Calculated properties

cubic Laves phase LuAl2
functional: r2SCAN meta-GGA
volume per atom: 19.0 Å³/atom